| Crystal | Symmetry | Case | Method | Electron affinity [eV] |
|---|---|---|---|---|
| (100) Nb1 O4 Ti1 surface | P-421m | film thickness 9.5 Å | r²SCAN | 4.61 |